Computed values

## Y4P3Sb (Cmmm), on the lattice of Y4As3Sb
r²SCAN results
remark: without LO-TO splitting
highest zone-center phonon frequency: 276 cm-1

## Mg₂Cd₄SeS₃Te₂ (P1, #1)
PBEsol results
shear modulus (Hill average): 15.42 GPa
Young's modulus (Hill average): 41.96 GPa
highest zone-centre vibration of the computed cell: 336.7 cm⁻¹
energy of mixing from MgCd2S2Te and MgCd2Se2Te in the Imm2 structure: 1.320 meV/atom
Poisson's ratio (Hill average): 0.361
longitudinal speed of sound in a polycrystal: 3.898 km/s

## Nb₂TiSiC₄ (P3m1, #156), shear strain of +4.5% between the [11̄00] and [0001] directions
PBEsol results
density of states within about 0.2 eV of the Fermi level: 0.401 states/eV per atom
energy relative to the unstrained cell: 4.895 meV/atom
shear stress: 2.915 GPa

## TiS (P63/mmc), -2.4% uniaxial strain along [1-100]
PBEsol results
remark: without LO-TO splitting
highest zone-center phonon frequency: 365 cm-1

## MoSeTe (Pm, #6)
vdW-DF3-opt1 results
remark: doubtful
mean electron effective mass: 0.65 m_e

## Si₇Ge₉ (P3m1, #156), uniaxial strain ∥ [0001]: +2.4%, transverse dimensions constant
Tersoff (force field) results
energy relative to the unstrained cell: 6.546 meV/atom
uniaxial stress, positive in tension: 4.006 GPa

## Y₃ScAs₃S (Amm2, #38)
r²SCAN results
mean distance from Y to its 6 nearest neighbours: 2.857 Å

## cesium gold copper arsenide Cs₄AuCuAs₂ (C2/m, #12), -0.75% [100] uniaxial strain
LDA results
computed band gap: 0.85 eV